DFT results

We ran HSE06 on r2SCAN geometries on an O atom (bonded to 2 Ga and 1 Zn; 2.83 Å from the defect) at an O vacancy holding one H (charge -1; as H on metal; the missing O was bonded to 1 Ga and 3 Zn; nearest metals Zn at 2.0 Å, Ga at 2.0 Å, In at 2.1 Å, Zn at 2.8 Å and Ga at 2.9 Å) in melt-quenched amorphous InGaZnO4 (quench rate 3 K/ps) (remark: such values missed their lab check; a learned potential made the glass; metals trap two of the electrons, and in HSE06 such forms are almost never as stable as charge +1) and found that its ¹⁷O quadrupole coupling C_Q (eQV_zz/h) is 5.01 MHz. When an O atom (bonded to 3 Ga at 1.82 to 1.97 Å) (the lower in coupling of 2 such) in amorphous Ga-Zn-O with Ga:Zn = 5:1 (quenched structure 1, no defects) is calculated with LAK on r2SCAN geometries (remark: such values missed their lab check; a learned potential made the glass), the ¹⁷O quadrupole coupling C_Q (eQV_zz/h) is 5.75 MHz. We ran HSE06 on r2SCAN geometries on an O atom (bonded to 2 In and 2 Ga; 3.95 Å from the defect) at an O vacancy (charge +2; the missing O was bonded to 1 In and 2 Ga; nearest metals In at 2.1 Å, Ga at 2.2 Å, Ga at 2.3 Å, Ga at 2.7 Å and Ga at 3.2 Å) in amorphous In-Ga-O with In:Ga = 1:1 (remark: such values missed their lab check; a learned potential made the glass; includes a lasting rearrangement of the glass) and found that its ¹⁷O quadrupole coupling C_Q (eQV_zz/h) is -3.68 MHz. When an O atom (bonded to 3 Ga and 1 Zn; 2.96 Å from the defect) at interstitial H (charge +1; as a hydroxyl; nearest metals Ga at 2.4 Å, Ga at 2.5 Å, Zn at 2.8 Å, Zn at 2.9 Å and Zn at 3.3 Å) in amorphous Ga-Zn-O with Ga:Zn = 2:1 is calculated with LAK on r2SCAN geometries (remark: such values missed their lab check; a learned potential made the glass; includes a lasting rearrangement of the glass), the ¹⁷O quadrupole coupling C_Q (eQV_zz/h) is 2.16 MHz.